amorphous InGaZnO4, O atom (bonded to 2 In and 2 Zn; 3.32 Å from the defect) at an O vacancy (charge 0; the missing O was bonded to 2 In and 1 Zn; nearest metals Zn at 1.7 Å, In at 1.8 Å, In at 2.2 Å, Zn at 2.7 Å and Zn at 3.1 Å) by DFT-r2SCAN (remark: such values missed their lab check; a learned potential made the glass; the sign means little, as η is near 1) => nuclear quadrupole coupling constant C_Q of ¹⁷O 2.84 MHz, quadrupolar asymmetry parameter ηQ 0.94